Calculated properties

Crystal & Functional & Remark & Ta 4f7/2 core-electron binding energy (CEBE) in the bulk interior, with respect to E_F and calibrated to a single experimental line [eV] \\
\hline
θ-TaN(0001), with a full layer of NH in the places of the next N & PBEsol ΔSCF on r2SCAN+rVV10 geometries & its lab check passed, but had no case like this; an idealized termination; its calibration, in a metal, may not carry over & 23.30 \\